Simulation summary

Q: What does HSE06 give for Cs$_{2}$FeO$_{4}$ (Pnma, #62)?
A: The calculated direct band gap is 3.53 eV.